Computed values

TaBr₅ + SiH₂Cl₂ → TaBr₄Cl + SiH₂BrCl (gas-phase ligand exchange) | ωB97X-D3(BJ) | Ta-Cl distance (new bond in the first product): 2.31 Å | Ta-Cl Mayer bond order (new bond in the first product): 1.17 | Hirshfeld charge on the Ta in the first product: 0.50 e | Si-Br distance (new bond in the second product): 2.20 Å | Si-Br Mayer bond order (new bond in the second product): 1.18 | Hirshfeld charge on the Si in the second product: 0.33 e
MoCl₅ + Si₂H₆ → MoHCl₄ + SiH₃SiH₂Cl (gas-phase ligand exchange) | ωB97X-D3(BJ) | Mo-H distance (new bond in the first product): 1.64 Å | Mo-H Mayer bond order (new bond in the first product): 0.92 | Hirshfeld charge on the Mo in the first product: 0.61 e | Si-Cl distance (new bond in the second product): 2.06 Å | Si-Cl Mayer bond order (new bond in the second product): 1.11 | Hirshfeld charge on the Si at the reaction site in the second product: 0.25 e
CH3C(CH2)OH adsorbed on Ru(10-15) | detailed balance with unit sticking on RPBE//rev-vdW-DF2 (remark: the same calculation in rev-vdW-DF2 missed its lab check on binding energies) | log10 of the desorption rate constant in s⁻¹ (200 °C): 8.9 | log10 of the desorption rate constant in s⁻¹ (300 °C): 10.4 | log10 of the desorption rate constant in s⁻¹ (400 °C): 11.4
surface reaction between RhCl(CO)₂* and BH₂* giving Rh(CO)₂* and BH₂Cl* on rhodium (111) | r2SCAN+rVV10//rev-vdW-DF2 (remark: this method puts whole depositions too far uphill; the slab's lower magnetic state isn't used) | reaction energy (each species adsorbed separately): 0.13 eV
otherwise hydrogen-covered silicon (110) face, band of the bend of GeH bonded to two Ge and two Si (2 modes per cell) at the reacting site after the step GeH3* → GeH* + H2(g) (at two bonded surface atoms (Ge-GeH3 and Ge-H)), 1.3 nm² cell | rev-vdW-DF2 (remark: not checked against measurements; the product may have lower forms) | infrared intensity (per cell, field normal to the surface): 0.5 km/mol
gas-phase dissociative ionization e⁻ + InMeI → InMe⁺ + I + 2 e⁻ | r2SCAN-D4//ωB97X-D3(BJ) (remark: not checked against measurements) | thermochemical threshold energy at 0 K: 9.14 eV
ordered Sc₀.₁₂₅Al₀.₈₇₅N [Cm], interstitial titanium atom, an ordered alloy | r²SCAN (remark: this charge state isn't settled) | Bader charge of the Ti atom (defect charge 0): 0.65 e
the gas-phase dissociative ionization e⁻ + Ru(NH2)2 → Ru(NH2)⁺ + NH2 + 2 e⁻ | r2SCAN-D4//ωB97X-D3(BJ) (remark: not checked against measurements; a ground state's spin is unsure) | thermochemical threshold energy at 0 K: 10.46 eV
ligand dissociation step CpAl(CH₃CH(CH₂)CH₃) → Al(CH₃CH(CH₂)CH₃) + Cp on Al₃Sc(111) (Al/Sc-terminated, all species adsorbed) | harmonic transition-state theory on RPBE//rev-vdW-DF2 | log10 of the forward rate constant in s⁻¹ (200 °C): 10.8 | log10 of the forward rate constant in s⁻¹ (300 °C): 11.1 | log10 of the forward rate constant in s⁻¹ (400 °C): 11.3 | log10 of the backward rate constant in s⁻¹ (300 °C, per site at unit coverages): 3.1
CH₃C(O)NC* → CH₃CO* + CN* on Ir(111) | r2SCAN+rVV10//rev-vdW-DF2 (remark: not checked against measurements) | reaction energy (each species adsorbed separately): 0.21 eV
non-resonant production of the Li⁺/I⁻ ion pair by electron impact on gaseous LiI | ωB97M-V//ωB97X-D3(BJ) (remark: not checked against measurements) | thermochemical threshold energy at 0 K: 5.92 eV
amorphous indium tin oxide with In:Sn = 5:1 | DD-RSH-CAM (Thomas-Fermi range) (remark: a learned potential made the glass; not checked against measurements; this method's gaps are too wide, to judge by measurements on In-Ga-Zn oxides; larger cells give narrower gaps) | calculated gap with tail states: 3.22 eV
tetragonal ZrO₂ (P42/nmc) whose cation sites are 3.12% Al and 3.12% Ga and whose O sites are 1.56% vacant for charge compensation, stress-free, one quasi-random Zr30AlGaO63 cell | DFT-LDA (remark: the same calculation in r2SCAN+rVV10 missed its lab check) | energy relative to the polar Pca21 phase: -20.0 meV per formula unit
cubic boron nitride, arsenic-for-boron substitution, charge +1, 1 unpaired electron | r²SCAN | distance from As to N (the 3 nearest N): 1.78 Å | stretching force constant between As and N (the 3 nearest N): 19.2 eV/Å² | distance from As to N (the 4th nearest N): 1.83 Å | stretching force constant between As and N (the 4th nearest N): 14.8 eV/Å²
α-cristobalite SiO₂(101) surface with 4.9 single silanols/nm², etch step (*O)3SiF + H2S(g) → (*O)2SiF(SH) + *OH (H2S breaking the Si-O back bond), 1.63 nm² cell | HSE06-D3(BJ)//r2SCAN+rVV10 (remark: not checked against measurements) | adsorption energy before reaction (negative if bound): -0.50 eV | reaction energy (from the separated reactants to the product): 1.08 eV | reaction energy (from the separated reactants to the product, at the best site found): 0.35 eV
isolated Co adatom on Cu(100) under 1.5% biaxial compressive strain | transition-state theory on RPBE with r2SCAN+rVV10's prefactor (remark: not checked against measurements; the prefactor is assumed, and may be tenfold off) | rate per path of exchange with a surface atom (25 °C): 0.019 s⁻¹ | rate per path of exchange with a surface atom (100 °C): 14 s⁻¹ | rate per path of exchange with a surface atom (250 °C): 26000 s⁻¹ | rate per path of exchange with a surface atom (400 °C): 1.7e+06 s⁻¹
a-GaZnO (Ga:Zn = 2:1), O atom (bonded to 2 Ga and 1 Zn at 1.84 to 1.91 Å), defect-free, quenched sample 1 | LAK on r2SCAN geometries (remark: such values missed their lab check; a learned potential made the glass) | quadrupole coupling C_Q of ¹⁷O: 5.22 MHz
TiSi (titanium monosilicide) [Pnma], boron diffusing interstitially, in the fastest direction, along [010], under 1 bar each of B2H6 and H2, as if the solution stayed dilute and no compound formed | r2SCAN + harmonic transition-state theory (remark: not checked against measurements; beyond the dilute limit, so only a formal value) | log10 of the permeability in atoms/(m s) (800 °C): 12.9
acid dissociation [Co(OH)₃(H₂O)₃] ⇌ [Co(OH)₄(H₂O)₂]⁻ + H⁺ in water | PBE0-D3(BJ)/SMD//B3LYP-D4 with 12 explicit outer waters (remark: the same calculation in ωB97M-V/SMD missed its lab check; the method's mean absolute error on like measurements is 2.2 log units) | pKa at 25 °C: 7.1
removal of one chlorine atom from an isolated RuF₃Cl molecule to leave RuF₃ | r2SCAN-D4//ωB97X-D3(BJ) (remark: not checked against measurements; a ground state's spin is unsure) | bond dissociation energy at 0 K: 2.92 eV
reactant complex of the gas-phase oxidative addition Ru(tmm)(CO)2 + CH4 → RuH(CH3)(tmm)(CO)2, singlet; tmm: trimethylenemethane | ωB97X-D3(BJ) | C-H distance (bond that the reaction breaks): 1.13 Å | C-H Mayer bond order (bond that the reaction breaks): 0.86 | Ru-C distance (bond that the reaction forms): 2.66 Å | Ru-C Mayer bond order (bond that the reaction forms): 0.20 | Ru-H distance (bond that the reaction forms): 1.98 Å | Ru-H Mayer bond order (bond that the reaction forms): 0.13
SiGe (F-43m) with Bi on 1.56% of the Ge sites (3.7×10²⁰ cm⁻³), ordered alloy, periodic array of neutral dopants, at the undoped r2SCAN lattice, no spin-orbit coupling | HSE06 on r2SCAN geometries (remark: not checked against measurements) | band velocity relative to the undoped band's (corrected for the array's band folding, at the Fermi surface): 1.03 | spectral weight kept by the unfolded band (at the Fermi surface): 79 % | share of the band on Bi (at the Fermi surface): 6.5 % | share of the band on the replaced atom before doping (at the Fermi surface): 0.8 %
TiN(111), with a full layer of O in the places of the next N, and H on one O in three, reaction [C5H13O2Si]* + Ru(tmm)(CO)3 → [C5H13O2Si]Ru(tmm)(CO)2* + CO (Ru(tmm)(CO)3 = tricarbonyl(trimethylenemethane)ruthenium) at a full inhibitor layer of trimethoxy(propyl)silane (bound by Si(nPr)(OMe)3 + H* → SiC5H13O2* + CH4O; 1.8 per nm²), 1.62 nm² cell | r2SCAN+rVV10 | Bader charge of the reacting O atom at the transition state: -1.41 e | Bader charge of the reacting Ru atom at the transition state: 0.86 e | Bader charge of the reacting C atom at the transition state: 1.15 e
the gas-phase dissociative electron attachment e⁻ + GeEt3Cl → GeEt2Cl + C2H5⁻ | B2GP-PLYP-D3(BJ)//ωB97X-D3(BJ) (remark: not checked against measurements) | thermochemical threshold energy at 0 K: 3.57 eV
bare W(110), surface W atom (bonded to 10 W, and to I of the adsorbate; level with the adsorbate-free surface's top heavy atom; one of 4 alike) beside intact adsorbed HfI4, coverage 0.88 per nm² | PBEsol ΔSCF on r2SCAN+rVV10 geometries (remark: its lab check passed, but had no case like this; partly dissociated, with a bond stretched by over 18%) | core-level W 4f7/2 binding energy (from the Fermi level, calibrated to one measured line): 31.20 eV | core-level W 4f7/2 binding-energy shift (relative to the substrate's own line): -0.19 eV
hydroxylated m-HfO₂(1̄11) slab with 2.3 singly coordinated and 2.3 bridge-bonded OH groups per nm² of surface, Hf atom (in C9H17HfN2O3; bonded to 2 N and 3 C, and to 2 O of the surface) of the adsorbed product of the step O-Hf(C5H5)(NMe2)2* + O3 → O-Hf(NMe2)2(C5H5O3)* (earlier: HfCp(NMe2)3 binds at O-H and loses NMe2 as HNMe2), coverage 0.76 per nm² | HSE06 ΔSCF on r2SCAN+rVV10 geometries (remark: its lab check passed, but had no case like this; its calibration, in a metal, may not carry over; the product may have lower forms; less sure for a transition metal in a compound) | core-level Hf 4f7/2 binding energy (from the vacuum level of the adsorbate-free surface, calibrated to one measured line): 20.75 eV
gas-phase reaction IrCp(C2H4)2 + NH3 → Ir(NH2)(C2H4)2 + CpH | PBE0-D3(BJ) (remark: not checked against measurements) | reaction enthalpy at 298 K: 217.7 kJ/mol | reaction entropy at 298 K and 1 bar: 38 J/(mol K)
dimerized (100) surface of Si₀.₅Ge₀.₅ with (2×1) periodicity and one hydrogen atom adsorbed on each dimer atom, surface Ge atom (bonded to H and 2 Ge, and to Si of the adsorbate; 0.1 Å above the adsorbate-free surface's top heavy atom) beside reacted SiF2 (inserted into a surface Ge-Si bond), coverage 0.82 per nm² | r2SCAN on r2SCAN+rVV10 geometries (remark: one random arrangement of the alloy; other products may be lower) | Bader charge of Ge (ground state): 0.16 e | Bader charge of Ge (with the core hole, counting its charge): -0.27 e
(Ca, Ta)-codoped w-AlN with Ca on 16.7% and Ta on 8.33% of cation sites, stress-free, one quasi-random Al36Ca8Ta4N48 cell | GGA-PBEsol | longitudinal sound speed along c at open circuit: 8.05 km/s
*HCHO → *HCO + *H on RuAl(100) (Al-terminated) | rev-vdW-DF2 (remark: not checked against measurements) | reaction energy (each species adsorbed separately): 0.58 eV
HCl on an a-Al₂O₃ surface with an OH density of 7.2 nm⁻², coverage 0.90 per nm², reacted: split into Cl (on Al) and H (on O), 1 Cl-H bond opened | RPBE-D3//r2SCAN+rVV10 (remark: not checked against measurements; one small patch, and a learned potential made the glass; the surface is metastable, as it has a lower form; other products may be lower) | reactive adsorption energy from the gas (negative if exothermic): -1.24 eV
aqueous conversion of [Cu(C2H2N3)(H2O)] (linear, singlet, ligand bound by 1 ring N) to [Cu(C2H3N3)(OH)] (linear, singlet, ligand bound by 1 ring N, protonated at ring N), balanced by liquid water; ligand, in any protonation state: 1,2,3-triazole | r2SCAN-D4/SMD//B3LYP-D4 with no outer waters (remark: not checked against measurements) | standard Gibbs energy change at 25 °C: -3.0 kJ/mol